First-principles data

- amorphous indium gallium zinc oxide with an atomic ratio of In:Ga:Zn = 4:1:1, In atom (with a share of the trapped electrons; neighbours O at 2.15, 2.18, 2.24, 2.27 and 2.30 Å; nearest metal In at 2.86 Å; 3.89 Å from the defect) at interstitial H (charge -1; as a hydroxyl; nearest metals Zn at 2.4 Å, In at 2.6 Å, In at 2.7 Å, In at 3.0 Å and In at 3.3 Å): r2SCAN (remark: a learned potential made the glass; metals trap two of the electrons, and in HSE06 such forms are almost never as stable as charge +1; includes a lasting rearrangement of the glass) change in atomic-sphere s occupancy Δn_s (same atom, with the defect minus without) 0.05
- a-GaZnO (Ga:Zn = 1:5), O atom (bonded to 1 Ga and 2 Zn; 2.21 Å from the defect) at an O vacancy holding two H (charge +2; as one H on metal and a hydroxyl; the missing O was bonded to 2 Ga and 1 Zn; nearest metals Ga at 1.7 Å, Zn at 2.0 Å, Ga at 2.9 Å, Zn at 3.0 Å and Ga at 3.3 Å): r2SCAN (remark: not checked against measurements; a learned potential made the glass; without the cell's charged background, about 0.2 eV higher per unit of positive charge; with the core hole its sign may differ) initial-state O 1s core-level binding energy shift relative to the O average in the defect-free film -0.08 eV, O 1s binding energy shift in the initial-state approximation, relative to the same atom without the defect 0.28 eV